Calculated properties

r2SCAN+SOC predicts that trigonal La$_{2}$Pd$_{6}$In in P$\bar{3}$m1 (remark: doubtful) has a density of states within about 0.2 eV of the Fermi level of 0.334 states/eV per atom.

GGA-PBEsol gives KPrS2 in R-3m (+1.6% biaxial strain in the (0001) plane) (remark: doubtful: the cells may be in different spin or electronic states, so their differences needn't come from the stated change) a density of states within about 0.2 eV of the Fermi level of 2.134 states/eV per atom, a mean Fermi velocity of 0.406 10⁵ m/s, an energy relative to the unstrained cell of 3.762 meV/atom and a mean in-plane stress, positive in tension of 1.369 GPa.

SCAN gives trigonal Zr$_{3}$SSe$_{3}$Te$_{2}$ in P3m1 (under biaxial strain of +1.2% in the (0001) plane) a density of states within about 0.2 eV of the Fermi level of 0.159 states/eV per atom.

N12 predicts that orthorhombic Pd$_{4}$InSn$_{2}$Sb in Pmm2 (cell parameters taken from Ni$_{4}$InSn$_{2}$Sb) has a density of states within about 0.2 eV of the Fermi level of 0.345 states/eV per atom.

r²SCAN predicts that orthorhombic Ag$_{7}$Cu in Cmmm has a density of states within about 0.2 eV of the Fermi level of 0.241 states/eV per atom.

OFR2 gives Hf5Zn3 in P4/mmm a density of states within about 0.2 eV of the Fermi level of 0.628 states/eV per atom.

HSE predicts that orthorhombic AgPt$_{2}$CoAl$_{4}$ in Cmmm has a density of states within about 0.2 eV of the Fermi level of 0.257 states/eV per atom.

WC predicts that rhombohedral Hf$_{2}$Zr$_{2}$N$_{3}$ in R3m has a density of states within about 0.2 eV of the Fermi level of 0.641 states/eV per atom.